compound  space group  functional  shear modulus [GPa]  Young's modulus [GPa]
Ba2FeO3Br  P4/nmm  r²SCAN+U+rVV10  35  88